Task: estimate the r²SCAN result for a Zn atom (bonded to 4 O and 1 H; to 4 O without the defect; 2.03 Å from the defect) at an O vacancy holding one H (charge +1; as H on metal; the missing O was bonded to 2 Ga and 1 Zn; nearest metals Ga at 1.8 Å, Zn at 2.1 Å, Ga at 2.3 Å, Zn at 2.9 Å and In at 3.2 Å) in non-crystalline In–Ga–Zn oxide with [In]:[Ga]:[Zn] = 2:1:2 (remark: not checked against measurements; a learned potential made the glass; without the cell's charged background, about 0.2 eV higher per unit of positive charge; with the core hole its sign may differ).
Answer: Zn 1s binding energy shift in the initial-state approximation, relative to the Zn mean in the pristine film 0.39 eV and defect-induced initial-state shift in the Zn 1s binding energy of the same atom 0.05 eV

Task: estimate the r²SCAN result for a Zn atom (bonded to 5 O; 2.75 Å from the defect) at interstitial H (charge -1; as a hydroxyl; nearest metals Ga at 2.4 Å, Zn at 2.5 Å, Zn at 2.6 Å, Zn at 2.7 Å and Ga at 2.9 Å) in non-crystalline In–Ga–Zn oxide with [In]:[Ga]:[Zn] = 1:3:6 (remark: not checked against measurements; a learned potential made the glass; metals trap two of the electrons, and in HSE06 such forms are almost never as stable as charge +1; includes a lasting rearrangement of the glass; without the cell's charged background, about 0.2 eV higher per unit of positive charge; with the core hole its sign may differ).
Answer: Zn 1s binding energy shift in the initial-state approximation, relative to the Zn mean in the pristine film 0.48 eV and defect-induced initial-state shift in the Zn 1s binding energy of the same atom 0.28 eV